Computed values

Compound  Space group  Theory  Remark  Result
Ti₂Co₂Cu  Immm  PET-OMat-S (machine-learned potential)  -  formation energy -0.2 eV per atom
Sr₄PbO₅  I4  HSE06  -  lattice constant a 8.139 Å; lattice constant c 5.221 Å; density 6.123 g/cm³; mean distance to the nearest neighbour 2.457 Å
SrMg  Pmma  AM05  -  density of states within about 0.4 eV of the Fermi level 0.892 states/eV per atom
IrPtRu₂Ni₄Si₄  I4mm  HSE06  doubtful  formation energy -0.6 eV per atom
Au2InAlS2Se2  P1  HSE06  -  formation energy -0.5 eV per atom
TiFeIrIn  F-43m  HSE06  -  computed band gap 1.1 eV
IrRhAl₂  Cmme  PET-OMAD-S (machine-learned potential)  -  volume 14 Å³ per atom
Y₃GaO₆  R3  PBEsol  -  shear modulus (Hill average) 61.18 GPa; Young's modulus (Hill average) 161.8 GPa; highest zone-centre vibration of the computed cell 607.1 cm⁻¹; energy of mixing from Ga2O3 and Y2O3 in the R-3c structure 53.54 meV/atom; Poisson's ratio (Hill average) 0.322; longitudinal speed of sound in a polycrystal 6.482 km/s